First-principles data

## chalcopyrite MgGeSb2
r2SCAN+rVV10 results
magnetic moment: 0.00 μB/atom